First-principles data

Formula  Symmetry  Case  experimental value  Functional  Remark  Result
HfZrS<sub>2</sub>Te<sub>2</sub>  P2/m  -  -  rVV10  -  bulk modulus 32 GPa
cobalt nickel arsenide CoNiAs  P-62m  neutral hydrogen interstitial, 27-atom supercell, elemental reference states  -  DFT-PBEsol  -  defect formation energy 0.41 eV
Ni2Cu2Al3  R3m  (11-20) surface, 6.7 Å film  -  EAM (force field)  -  γ<sub>surf</sub> 1.41 J/m2
Ti<sub>2</sub>VS<sub>4</sub>Te<sub>2</sub>  C2/m  -  -  r2SCAN+D3(BJ)  -  magnetic moment per atom 0.23 Bohr magnetons per atom
lithium platinum oxide Li<sub>2</sub>PtO<sub>3</sub>  C2/m  -  -  DFT-PBEsol  -  ΔE<sub>f</sub> -1.40 eV atom⁻¹
Ca3RhSn3  C2/m  (110) surface, 8.4 Å film  -  r2SCAN+rVV10  -  near-Fermi-level density of states (DOS, window half-width ≈ 0.2 eV) 0.399 states/eV per atom
Y-Ir-Bi compound YIrBi  P-62m  (10-10) surface plane, 19.7 Å thin film  -  r2SCAN+SOC  doubtful: it includes the strain energy of another functional's geometry  γ<sub>surf</sub> 1.02 J/m2
Ta-Nb-Mo compound Ta<sub>3</sub>NbMo<sub>2</sub>  P4/mmm  (110) surface plane, 4.5 Å thin film  -  vdW-DF-cx  -  theoretical bandgap energy 0.00 eV
niobium nickel silicide NbNiSi<sub>2</sub>  P4/nmm  neutral silicon on the niobium site, 32 atoms per supercell  -  OFR2  -  near-Fermi-level density of states (DOS, window half-width ≈ 0.4 eV) 0.539 states/eV per atom; spin polarization near the Fermi level -8.91 %; maximum local spin moment 0.263 Bohr magnetons
chromium nitride Cr<sub>4</sub>N  Fdd2  -  -  DFT-PBEsol  -  lattice constant a 8.481 Å; lattice constant b 9.221 Å; cell length c 5.217 Å; D<sub>calc</sub> 7.228 g/cm3; average nearest-neighbor distance 1.890 Å; shortest interatomic distance 1.886 Å
Cs<sub>2</sub>Li<sub>3</sub>At<sub>5</sub> (010)  C2/m  7.2 Å thin film  -  DFT-PBEsol  -  γ<sub>surf</sub> 0.15 J/m2
Ga<sub>2</sub>SbAs  Cmmm  -  -  PET-OMAD-S (machine-learned potential)  -  volume per atom 27.0 Å³/atom
CdSnZnO3  P21/m  Li substituting for Zn, 1 in 4  -  r2SCAN+rVV10  -  theoretical maximum gap around the Fermi energy 0.847 eV; theoretical HOMO-LUMO gap 0.000 eV
La<sub>8</sub>As<sub>3</sub>P<sub>3</sub>N  R-3m  -  -  DFT-PBEsol  -  near-Fermi-level density of states (DOS, window half-width ≈ 0.4 eV) 0.570 states/eV per atom
Ca-Sn-Bi compound CaSn<sub>2</sub>Bi<sub>2</sub>  Cmcm  neutral bismuth-site vacancy (next to 4 Bi, 4 Ca and 4 Sn), 30 atoms per supercell  -  MS-B86bl  -  near-Fermi-level density of states (DOS, window half-width ≈ 0.4 eV) 0.483 states/eV per atom
chalcopyrite ZnGeAs2  I-42d  Na substituting for Zn, 1 in 8  undoped ZnGeAs2 (I-42d): band gap 1.15 eV  DFT-HSE06  -  theoretical maximum gap around the Fermi energy 0.900 eV; theoretical HOMO-LUMO gap 0.000 eV